formula  case  theory  remark  result
pristine (100) surface of TiN  tricarbonyl(1,3-cyclohexadiene)ruthenium adsorbed on a full inhibitor layer of aniline (bound by aniline → C6H6N* + ½ H2; 4.5 per nm²), surface cell area 1.78 nm², p = 10 Pa  transition-state theory on optB88-vdW//r2SCAN+rVV10  not checked against measurements; with estimated vibrations  log10 of the fractional coverage of physisorbed or chemisorbed intact molecules in equilibrium with the gas at 250 °C, not counting reactions -9.0
amorphous HfO2 with 6.7 OH per nm²  butylsilane adsorbed, 1.19 nm² cell, gas at 10 Pa  transition-state theory on ωB97M-V//r2SCAN+rVV10  not checked against measurements; one patch of a glass that a learned potential made  log10 of the fractional coverage of physisorbed or chemisorbed intact molecules in equilibrium with the gas at 250 °C, not counting reactions -4.9
methylated amorphous SiO2 (a model of SiOCH), with 2.8 Si-CH3 and 1.4 OH per nm², carrying the product of O-H* + Mo(cht)(CO)3 → O-Mo(CO)3(cht·H)*  reaction Mo(CO)3(cht·H)* + H2 → MoH(CO)3(cht·H)* + H* (with that H on an atom that held the fragment), 1.45 nm² cell, gas at 10 Pa  transition-state theory on ωB97M-V//r2SCAN+rVV10  not checked against measurements; a by-product's leaving isn't counted; a higher saddle may lie on the way; a product has no bond to the surface, and might desorb; one patch of a glass that a learned potential made; other bonds change too; the precursor's own reaction is doubtful; the product can fall back, so it assumes a further step that takes 1 s; the slab may have a lower form; with estimated vibrations  log10 of the site-normalised net rate (s⁻¹) at 150 °C, parallel reactions not considered -15.6; log10 of the site-normalised net rate (s⁻¹) at 250 °C, parallel reactions not considered -14.9; log10 of the site-normalised net rate (s⁻¹) at 350 °C, parallel reactions not considered -14.4; log10 of the site-normalised net rate (s⁻¹) at 450 °C, parallel reactions not considered -14.1
clean (111) surface of copper  reaction RuO4 → RuO4* (between the inhibitors) at a full inhibitor layer of butyltrihydroxysilane (bound by Si(nBu)(OH)3 → SiC4H11O3* + ½ H2; 5.4 per nm²), less one molecule per cell,, surface cell area 1.48 nm², p = 10 Pa  transition-state theory on optB88-vdW//r2SCAN+rVV10  not checked against measurements; from a constrained structure, not a true saddle; the inhibitors move aside, over an unknown barrier; the reference layer relaxed to a lower form; the top may be a constrained point on the way into the layer; with estimated vibrations  log10 of the site-normalised net rate (s⁻¹) at 150 °C, parallel reactions not considered 1.6; log10 of the site-normalised net rate (s⁻¹) at 250 °C, parallel reactions not considered -0.6; log10 of the site-normalised net rate (s⁻¹) at 350 °C, parallel reactions not considered -2.5
clean (110) surface of tungsten  reaction HfCp2Cl2 → C10H9Cl2Hf* + H* (by C-H scission; HfCp2Cl2 = dichlorobis(cyclopentadienyl)hafnium) at a full inhibitor layer of butanethiol (bound by BuSH → C4H9S* + ½ H2; 6.1 per nm²), less one molecule per cell,, surface cell area 1.48 nm², p = 10 Pa  transition-state theory on r2SCAN+rVV10  not checked against measurements; the inhibitors move aside, over an unknown barrier; the reference layer relaxed to a lower form; with estimated vibrations  Arrhenius activation energy of the surface reaction starting from the adsorbed state at 250 °C 2.36 eV; log10 of the attempt frequency for reaction from the adsorbed state in s⁻¹ at 250 °C 12.0; log10[k(250 °C)/s⁻¹] for the adsorbed precursor state reacting -10.7; log10(k_−1/s⁻¹) for the reverse step at 250 °C 3.7; log10 of the reactive uptake coefficient at 250 °C -23.4
clean (0001) surface of ruthenium  reaction [C6H15O3Si]* + HfCp2Me2 → Me* + [C6H15O3Si]Hf(C5H5)2Me* (HfCp2Me2 = bis(cyclopentadienyl)dimethylhafnium) at a full inhibitor layer of trimethoxy(propyl)silane (bound by Si(nPr)(OMe)3 → SiC6H15O3* + ½ H2; 1.9 per nm²), in-plane cell area 1.57 nm²  r2SCAN+rVV10  an unconfirmed saddle  transition-state Bader charge of the reacting Ru atom 0.08 e; transition-state Bader charge of the reacting O atom -1.41 e; transition-state Bader charge of the reacting Hf atom 2.18 e; transition-state Bader charge of the reacting C atom -0.44 e